Calculated properties

Zn_Zr in scheelite ZrGeO4 (site fraction 1/8) was studied in hybrid DFT (HSE06) (remark: doubtful: it includes the strain energy of another functional's geometry), where its energy of substitution equals 12.75 eV. a Ti3B4(1 0 0) slab (Immm, orthorhombic) (7.6 Å thin film) was studied in MS-PBEl, where its DOS within ~0.2 eV of E_F equals 0.435 states/eV per atom. Within DFT (PBEsol), the (110) surface of Mg2Sc3Ni2 (Cmmm) (10.8 Å film) is found to have a DOS within ~0.2 eV of E_F of 1.046 states/eV per atom, a near-E_F spin polarization of 11.07 % and a highest spin moment of any atom of 0.328 μ_B. A vanadium-on-Cd substitution in Cd2HgTe3 (C2, monoclinic) (doped with 25% vanadium) was studied in DFT (PBEsol) (remark: doubtful: the moment doesn't fit the electron count, so bands are partly filled on this k-mesh), where its computed gap between the highest occupied and lowest unoccupied levels equals 0.000 eV. Within hybrid DFT (HSE06), Sn3Te2S2 (P-1) is found to have a DOS within ~0.4 eV of E_F of 0.311 states/eV per atom. a rocksalt NaH(0 0 1) slab (9.6 Å thin film) was studied in HSE06@PBE, where its EA equals 0.87 eV. Within hybrid DFT (HSE06), Ga2Al2N3P (Cmm2, orthorhombic) is found to have a computed bandgap of 0.90 eV. Within PET-MAD-S 1.6 (machine-learned potential), ordered Hg0.5Zn0.5S (Pmn21, orthorhombic) is found to have a bulk modulus B_0 of 63 GPa. AuIn8 (I4/mmm, tetragonal) was studied in HISS, where its computed bandgap equals 0.00 eV. In_Cr in V2CrS6 (P-1, triclinic) (site fraction 1/4) was studied in DFT-LDA, where its DOS within ~0.4 eV of E_F equals 0.533 states/eV per atom, its near-E_F spin polarization equals 4.39 %, its total magnetic moment per cell equals 6.097 μ_B and its highest spin moment of any atom equals 2.334 μ_B. The (110) surface of CsKAgSb (Ama2) (12.8 Å film) was studied in hybrid DFT (HSE06) (remark: doubtful: the gap is so narrow that the bands may be crossed or inverted), where its computed smallest direct gap equals 0.153 eV. Within TM, Cu3CoSe4 (P-43m, cubic) is found to have a total magnetic moment per atom of 0.20 μ_B/atom. a Zr5Se4(0 0 1) slab (I4/m, tetragonal) (3.6 Å thin film) was studied in DFT (r2SCAN), where its specific surface energy equals 1.22 J m⁻². V4NiGa (Cmmm) was studied in DFT-LDA (remark: doubtful: it includes the strain energy of another functional's geometry), where its formation energy per atom equals -0.22 eV/atom. a Fe5Zn(0 1 0) slab (Cmmm, orthorhombic) (17.8 Å thin film) was studied in DFT (PBEsol), where its DOS within ~0.2 eV of E_F equals 0.952 states/eV per atom, its near-E_F spin polarization equals -16.22 % and its highest spin moment of any atom equals 2.586 μ_B. Neutral v_W in TiTaWRu (P4mm, tetragonal) (32-atom supercell, referenced to the pure elements) was studied in MACE-MPA-0 (machine-learned potential), where its defect formation energy equals 2.53 eV. ordered Hg0.25Zn0.75Se (P3m1, trigonal) was studied in DFT (r2SCAN), where its harmonic mean of the directional hole effective masses equals 0.279 m_0. Within DFT (r2SCAN), Te substituting for As (next to 4 Ga) in In4Ga3As4Sb3 (R3m) (25% Te) is found to have a lattice parameter a of 4.430 Å, a length of lattice vector c of 75.13 Å and a per-atom volume change ΔV/V_0 of 5.648 %. Within DFT (r2SCAN), neutral Pt_Al in PtCuAl2 (Fm-3m, cubic) (32-atom supercell, referenced to the pure elements) is found to have a defect formation energy of 0.21 eV. Within DFT (r2SCAN), V3RuTe6 (R-3, rhombohedral) (remark: not the ground state) is found to have a computed bandgap of 0.00 eV. Within DFT (PBEsol), the (110) surface of TaPd2Cu (P4/mmm) (8.0 Å film) (remark: doubtful) is found to have a DOS within ~0.2 eV of E_F of 0.757 states/eV per atom. Within DFT (r2SCAN), neutral Mg_Ni (site 4 of 4) in MgZr3Ni8 (Cm, monoclinic) (36-atom host supercell) is found to have a DOS within ~0.4 eV of E_F of 0.729 states/eV per atom. AlSF (P3m1, trigonal) was studied in rVV10, where its m_e* equals 0.32 m_0. Within PET-MAD-S 1.6 (machine-learned potential), neutral v_Zr in ZrIr2In (P4/mmm, tetragonal) (32-atom supercell, referenced to the pure elements) is found to have a defect formation energy of 3.46 eV. Within r2SCAN+rVV10, the (100) surface of LaRuCoB2 (I-4m2) (9.4 Å film) is found to have a DOS within ~0.2 eV of E_F of 0.455 states/eV per atom. Within r2SCAN+rVV10, Co_Rh in NbRhAs2 (Pnma, orthorhombic) (site fraction 1/8) is found to have a DOS within ~0.4 eV of E_F of 0.481 states/eV per atom. Within M11-L, La4Ge3 (I-43d, cubic) (remark: doubtful) is found to have a DOS within ~0.4 eV of E_F of 0.455 states/eV per atom. a CdZrF6(0 0 1) slab (Fm-3m, cubic) (4.2 Å thin film) was studied in DFT (PBEsol), where its EA equals 4.66 eV. Sb_Pd (10-fold site) in Pd3S (Cmcm, orthorhombic) (doped with 4.17% antimony) was studied in hybrid DFT (HSE06), where its DOS within ~0.4 eV of E_F equals 0.339 states/eV per atom. A neutral N vacancy in Hf6CN2 (P-31m) (27-atom cell) was studied in DFT (r2SCAN), where its mean outward displacement of first-shell atoms from the defect site equals 0.057 Å and its maximum atomic displacement in the host lattice equals 0.058 Å. The (100) surface of Pd7AlGe2 (I4/mmm) (8.0 Å film) was studied in DFT (PBEsol), where its specific surface energy equals 1.50 J m⁻². Tl substituting for In in Ba2AuInO4 (P4/mmm) (1 in 4) was studied in mBEEF (remark: doubtful: it includes the strain energy of another functional's geometry), where its energy of substitution equals 2.96 eV.